Computed values

r²SCAN gives GdCuZn2 (Cmcm) a Bader volume averaged over Gd sites of 18.1 Å³, a Bader volume averaged over Cu sites of 16.8 Å³ and a Bader volume averaged over Zn sites of 17.5 Å³.
r²SCAN gives TiRuSn (Pnma) a Bader volume averaged over Ti sites of 11.0 Å³, a Bader volume averaged over Ru sites of 20.1 Å³ and a Bader volume averaged over Sn sites of 19.0 Å³.
r²SCAN gives La2TiIr4Ga3 (P-4m2) a Bader volume averaged over La sites of 20.7 Å³, a Bader volume averaged over Ti sites of 11.1 Å³, a Bader volume averaged over Ir sites of 24.3 Å³ and a Bader volume averaged over Ga sites of 13.8 Å³.
r²SCAN gives MnAg₂Zn₄ (Cmmm) a Bader volume averaged over Mn sites of 13.2 Å³, a Bader volume averaged over Ag sites of 18.3 Å³ and a Bader volume averaged over Zn sites of 14.3 Å³.
r2SCAN+rVV10 gives C₇H₅NO₃S (P2₁/c) a Bader volume averaged over C sites of 10.3 Å³, a Bader volume averaged over H sites of 5.4 Å³, a Bader volume averaged over O sites of 18.8 Å³, a Bader volume averaged over N sites of 14.4 Å³ and a Bader volume averaged over S sites of 6.0 Å³.
r²SCAN gives Co3Ni4Pt2 (C2/m) a Bader volume averaged over Co sites of 10.3 Å³, a Bader volume averaged over Ni sites of 10.5 Å³ and a Bader volume averaged over Pt sites of 16.9 Å³.
r²SCAN gives Mg₇Ag (I4/mmm) a Bader volume averaged over Mg sites of 16.8 Å³ and a Bader volume averaged over Ag sites of 52.9 Å³.
r2SCAN+rVV10 predicts that NaLaIn₂Cl₆ (R3) has a Bader volume averaged over Na sites of 9.1 Å³, a Bader volume averaged over La sites of 20.8 Å³, a Bader volume averaged over In sites of 33.6 Å³ and a Bader volume averaged over Cl sites of 34.4 Å³.
r²SCAN predicts that Ba₃Pt₈Sn (R3m) has a Bader volume averaged over Ba sites of 21.4 Å³, a Bader volume averaged over Pt sites of 20.5 Å³ and a Bader volume averaged over Sn sites of 20.5 Å³.
r²SCAN gives SrAu₆Ge (R3̄m) a Bader volume averaged over Sr sites of 19.8 Å³, a Bader volume averaged over Au sites of 23.7 Å³ and a Bader volume averaged over Ge sites of 14.7 Å³.
r²SCAN gives SrAgGa₂ (R3̄m) a Bader volume averaged over Sr sites of 21.2 Å³, a Bader volume averaged over Ag sites of 24.3 Å³ and a Bader volume averaged over Ga sites of 25.2 Å³.
r²SCAN gives Zr3GaN (Cmcm) a Bader volume averaged over Zr sites of 16.1 Å³, a Bader volume averaged over Ga sites of 24.8 Å³ and a Bader volume averaged over N sites of 12.6 Å³.